DFT results

According to MACE-MPA-0 (machine-learned potential), Sc2MoO6 [P42/mnm] has a bulk modulus B of 182 GPa.

According to DFT-PBEsol, Ba₂SrCl₆ [P6̄2m, #189] has a bulk modulus B of 40 GPa.

At the DFT-PBEsol level, Nb₆Mo₅Co [Immm, #71] shows a bulk modulus B of 228 GPa.

At the DFT-PBEsol level, CaTi2In3Ga [Fmm2] shows a bulk modulus B of 79 GPa.

According to DFT-PBEsol, CoNi2Sn4 [C2/m] has a bulk modulus B of 119 GPa.

According to MACE-MPA-0 (machine-learned potential), Zn₂Hg₃Se₂Te₃ [Cm, #8] has a bulk modulus B of 39 GPa.

According to PET-OMat-S (machine-learned potential), LaIrRhSnP [P4/nmm, #129] has a bulk modulus B of 139 GPa.

According to DFT (LDA), Ag₂TlAlS₄ [I4̄, #82] has a bulk modulus B of 70 GPa.

According to MACE-MPA-0 (machine-learned potential), Ba₅SeS₃Te [Imm2, #44] has a bulk modulus B of 40 GPa.

According to SevenNet-l3i5 (machine-learned potential), Mg₂AgGaSe₄ [I4̄2m, #121] has a bulk modulus B of 45 GPa.

At the DFT-PBEsol level, Rh₈Co [I4/mmm, #139] (remark: not the ground state) shows a bulk modulus B of 281 GPa.

At the DFT-PBEsol level, YCu₄As₂ [P4₂/mnm, #136] shows a bulk modulus B of 122 GPa.

According to DFT-r2SCAN, Co₂NiCu₃ [P3m1, #156] has a bulk modulus B of 183 GPa.

At the DFT-PBEsol level, PtAg₃ [P6̄m2, #187] shows a bulk modulus B of 154 GPa.

According to DFT-PBEsol, Ru₂Co₂NiSi₁₀ [C2/m, #12] has a bulk modulus B of 187 GPa.

According to DFT-r2SCAN, Pd3Tl2Se2 [R-3m] has a bulk modulus B of 54 GPa.

According to DFT-r2SCAN, Pt₃PdCo₂Si₆ [Pmm2, #25] has a bulk modulus B of 194 GPa.

According to DFT-PBEsol, Ir₂CoPt [P4mm, #99] has a bulk modulus B of 308 GPa.

At the PET-OMat-S (machine-learned potential) level, BeCdSe₂ [I4̄2d, #122] shows a bulk modulus B of 58 GPa.

According to DFT-PBEsol, Ta₃NbSn₈ [P422, #89] has a bulk modulus B of 112 GPa.

At the PET-OMAD-S (machine-learned potential) level, Ta₆W₅Mo [Immm, #71] shows a bulk modulus B of 230 GPa.

According to rVV10, Ta3Te5Se [Cm] has a bulk modulus B of 41 GPa.

At the DFT-r2SCAN level, Co₃Pd₅Ni₂ [P3m1, #156] shows a bulk modulus B of 193 GPa.

At the PET-OMat-S (machine-learned potential) level, Fe3NiB2 [Fmm2] shows a bulk modulus B of 224 GPa.

At the DFT-PBEsol level, Nb₂Pt₂Ag₅Pd₃ [Cm, #8] shows a bulk modulus B of 180 GPa.

At the MACE-MPA-0 (machine-learned potential) level, Mg₃Hf₂TiN₆ [C2/m, #12] shows a bulk modulus B of 181 GPa.

At the EAM (force field) level, FePdNi₃ [P1̄, #2] shows a bulk modulus B of 147 GPa.

According to r2SCAN+D3(BJ), SnPt₂Se₆ [P3̄1m, #162] has a bulk modulus B of 35 GPa.

At the SevenNet-0 (machine-learned potential) level, BaPdGa [P213] shows a bulk modulus B of 45 GPa.

At the SevenNet-0 (machine-learned potential) level, CaPd₃Al₂ [P6/mmm, #191] shows a bulk modulus B of 104 GPa.

According to PET-MAD-S 1.6 (machine-learned potential), Zr₄Rh₄InGa₃ [Imm2, #44] has a bulk modulus B of 141 GPa.

According to Stillinger-Weber (force field), HgZn2Te3 [Imm2] has a bulk modulus B of 48 GPa.